Task: estimate the DD-r2SCANH result for KNaAu2Te2 (space group Amm2).
Answer: calculated smallest direct gap 3.175 eV

Measurements on unstrained BaTiO3 (tetragonal, P4mm) find a smallest direct gap of 3.13 eV (single crystal, 298 K, from k^2 extrapolation, optical absorption edge).
Task: estimate the DD-PBE0 result for rhombohedral BaTiO3 (space group R3m) (+1% uniaxial strain along [11-20]).
Answer: calculated smallest direct gap 4.067 eV

Task: estimate the DFT-HSE06 result for Al5AsSb4 (space group R3m).
Answer: effective mass of electrons 0.15 m₀

Task: estimate the GW (G₀W₀@r2SCAN) result for GaBNP (space group Pmc21) (-3.6% axial strain along [100] at fixed cross-section).
Answer: calculated bandgap energy 1.3 eV

Q: What does DFT-PBEsol give for Pb2CdSn3S6 (space group C2/m) (remark: without LO-TO splitting)?
A: The maximum zone-center phonon frequency (no LO-TO splitting) is 245 cm-1.

Q: What does DFT-PBEsol give for Cd4Mg2Se3STe2 (space group C2) (remark: without LO-TO splitting)?
A: The maximum zone-center phonon frequency (no LO-TO splitting) is 312 cm-1.

Task: estimate the DFT-PBEsol result for TaTiN (space group P31m).
Answer: room-temperature resistivity 57 μΩ·cm

Experimentally, unstrained MnSi (cubic B20, P213) has an ordered moment of 0.4 μB (for Mn, helimagnetic ordered state).
Q: What does optB86b-vdW give for B20 MnSi (space group P213) (+2.25% biaxial strain in the (001) plane)?
A: The DOS within ~0.2 eV of EF is 0.723 states/eV per atom, the spin polarisation in the vicinity of the Fermi level is -45.93 % and the maximum atom-resolved spin moment is 1.053 μ_B.

Task: estimate the DFT-PBEsol result for CsRb2InCl6 (space group R3).
Answer: min. optical phonon freq. at Γ (imag. as negative) 41.54 cm-1, orientationally averaged electronic relative permittivity εr,∞ 2.571, static refractive index n(0) averaged over directions 1.604 and signed birefringence (nε − nω) -0.009

Q: What does PET-OMat-S (machine-learned potential) give for InGaB2Sb4 (space group Amm2)?
A: The formation energy per atom is 0.3 eV per atom.

Task: estimate the DFT (LDA) result for HfNiPtPd (space group Pmmm) (constrained to the HfRhPtPd lattice).
Answer: DOS within ~0.2 eV of EF 0.252 states/eV per atom, mean magnitude of the group velocity on the Fermi surface 2.743 10⁵ m/s and maximum atom-resolved spin moment 0.000 μ_B

Q: What does PET-OMat-S (machine-learned potential) give for CaNi3ZnAl (space group P2/m) (remark: without LO-TO splitting)?
A: The maximum zone-center phonon frequency (no LO-TO splitting) is 359 cm-1.

Q: What does DFT-PBEsol give for CrTaF6 (space group Fm-3m)?
A: The min. optical phonon freq. at Γ (imag. as negative) is -47.53 cm-1.

Task: estimate the PET-OMat-S (machine-learned potential) result for Co2NbSi3 (space group P-4m2).
Answer: min. optical phonon freq. at Γ (imag. as negative) 157.5 cm-1

Task: estimate the DFT-PBEsol result for SrPbAlNbO6 (space group F-43m).
Answer: shear modulus (VRH average) 103.2 GPa, modulus of elasticity (Hill average) 260.6 GPa, ω_max(Γ) of the simulation cell 823.6 cm-1, Poisson's ratio (Hill) 0.262, longitudinal acoustic velocity (polycrystalline average) 6.692 km/s and polycrystalline transverse sound velocity 3.798 km/s

Q: What does DFT (LDA) give for Xe (space group P63/mmc) (at 3 GPa) (remark: without LO-TO splitting)?
A: The maximum zone-center phonon frequency (no LO-TO splitting) is 94 cm-1.

Task: estimate the WC result for HfZrCuZn (space group P4mm) (on the lattice of HfZrPdZn).
Answer: DOS within ~0.2 eV of EF 1.167 states/eV per atom and mean magnitude of the group velocity on the Fermi surface 2.017 10⁵ m/s

Q: What does PET-OMat-S (machine-learned potential) give for MgCdZn2S4 (space group I-4)?
A: The volume is 22 Å³/atom.

Q: What does MACE-MPA-0 (machine-learned potential) give for GaAlB2N4 (space group R3m)?
A: The formation energy per atom is -0.7 eV per atom.

Task: estimate the SevenNet-l3i5 (machine-learned potential) result for ScPOTeSe2 (space group P1).
Answer: volume 28 Å³/atom

Q: What does DFT-PBEsol give for TaRuFe4 (space group F-43m)?
A: The volumetric mass density is 11.68 g/cc, the average nearest-neighbour interatomic distance is 2.465 Å, the lattice parameter a is 6.599 Å and the average of the 6 shortest interatomic distances from the Fe site is 2.333 Å.

Task: estimate the MACE-MPA-0 (machine-learned potential) result for Ti3ReNi2 (space group P4/mmm) (+3% uniaxial deformation along [100]).
Answer: min. optical phonon freq. at Γ (imag. as negative) 70.99 cm-1

Task: estimate the PET-OMat-S (machine-learned potential) result for SrCa2Si (space group P4/mmm).
Answer: C44 14.12 GPa, Poisson's ratio (Hill) 0.283, longitudinal acoustic velocity (polycrystalline average) 4.029 km/s, polycrystalline transverse sound velocity 2.218 km/s and Debye temperature derived from elastic moduli 225.8 K

Q: What does optB88-vdW give for SrInS2Cl (space group C2/m) (constrained to the SrBiS2Cl lattice)?
A: The calculated smallest direct gap is 1.237 eV.

Task: estimate the DFT (LDA) result for GeSi2 (space group Imma) (+1% axial strain along [010] at fixed cross-section).
Answer: calculated smallest direct gap 0.809 eV

Q: What does PBEsol0 give for SrLa2ZrO6 (space group R-3)?
A: The calculated smallest direct gap is 6.381 eV.

Q: What does DFT-PBEsol give for CaRuCdH6 (space group Cm)?
A: The shear modulus (VRH average) is 42.55 GPa, the modulus of elasticity (Hill average) is 107.0 GPa, the Poisson's ratio (Hill) is 0.257, the longitudinal acoustic velocity (polycrystalline average) is 4.996 km/s and the polycrystalline transverse sound velocity is 2.857 km/s.

Task: estimate the WC result for HfRu2P2 (space group I4/mmm).
Answer: calculated bandgap energy 0.0 eV

Task: estimate the DFT (LDA) result for Ga2BNP2 (space group Cm).
Answer: volume 14 Å³/atom

Q: What does DFT-PBEsol give for ScGa2AlN4 (space group R-3m)?
A: The static dielectric constant κ is 42.

Q: What does DFT-HSE06 give for Cu4As (space group I4/m)?
A: The min. optical phonon freq. at Γ (imag. as negative) is 105.8 cm-1.

Task: estimate the DFT-HSE06 result for Ru2InSn (space group P4/mmm).
Answer: min. optical phonon freq. at Γ (imag. as negative) 121.2 cm-1